Calculated properties

Task: estimate the r2SCANh result for monoclinic CuSi$_2$P$_3$ (Cm).
Answer: cell volume per atom 17.8 Å³ per atom